crystal; case; theory; remark; result
H/Si(110) at a coverage of one H on every top-layer Si atom; "etch step (*Si)(*SiH)SiF2 + HF(g) → (*SiH)SiF3 + *SiH (HF breaking the Si-Si back bond; once the site has reacted with 1 HF), in-plane cell area of 1.25 nm²"; HSE06-D3(BJ)//r2SCAN+rVV10 with a CCSD(T) cluster correction; not checked against measurements; "reactant adsorption energy (negative if bound) -0.23 eV; reaction energy from separated reactants to product -2.03 eV"
adsorbate-free Ru(0001); C atom (bonded to 2 H, C and S) of intact adsorbed BuSH, surface coverage 0.99 nm⁻²; RPBE ΔSCF on r2SCAN+rVV10 geometries; "not checked against measurements; at best metastable, as a reacted form is lower"; core-level C 1s binding-energy shift (relative to C bonded to 2 H, C and S in gaseous BuSH, after adding the adsorbate-free surface's work function) -1.43 eV
one Mg atom on a perfect, vacancy-free 1T-SnS2 ML sheet (freestanding); -; r2SCAN+rVV10; "not checked against measurements; may not be converged"; energy barrier for passing through the monolayer from the landing site 3.43 eV
gas-phase electron-impact dissociative ionization RuCl3 + e⁻ → Cl⁺ + RuCl2 + 2e⁻; -; PBE0-D3(BJ)//ωB97X-D3(BJ); not checked against measurements; thermochemical reaction threshold ΔE(0 K) 15.41 eV
gaseous RuCl2(CO); name: carbonyldichlororuthenium; ωB97M-V//ωB97X-D3(BJ); -; energy change on structural relaxation of the anion after vertical electron attachment -0.14 eV
amorphous InGaZnO4 with one O atom replaced by F; averaged across sites, EF at the CBM, relative to half the F2 and half the O2 energies; HSE06 (relaxed in HSE06); "a learned potential made the glass; not checked against measurements; some sites trap no further electrons"; formation energy at charge +1 -0.78 eV
tetragonal (P42/nmc) HfO2 with Gd on 12.5% of the cation sites and Nb on 12.5% of the cation sites; stress-free, one quasi-random Hf24Gd4Nb4O64 cell; LDA; "not checked against measurements; the tetragonal cell is distorted, and is tetragonal only on average"; direction-averaged optical permittivity 5.33
titanium substituted on the hafnium site at the 180° domain wall on (010) in ferroelectric Pca2_1 Hf0.5Zr0.5O2; with tetragonal displacements inverted across the wall and no slip of the polar layers, giving local Pbca order, alternating cation planes normal to c, charge state 0, defect occupying (0, 0, 0) in reduced coordinates of the nonpolar parent, 53 Å² of wall per defect; r2SCAN+rVV10; not checked against measurements; "Eb to the domain wall (positive if attractive) -0.004 eV; magnitude of the energy change of the defect from one domain to the other 0.000 eV"